DFT results

vdW-DF3-opt2 predicts that HgSbP (P3m1) has a calculated band-gap energy of 0.00 eV.